Calculated properties

We ran DFT (PBEsol) on Lu substituting for Y in CaYIr4 (space group F-43m) (1 in 4) and found that its substitution energy is 0.10 eV.
We ran rev-vdW-DF2 on Ag incorporated on the Pb sublattice in alpha-lead(II) oxide (doped with 12.5% silver) and found that its total spin magnetic moment of the cell is 1 μ_B and its largest single-site spin moment (m_max) is 0.363 μ_B.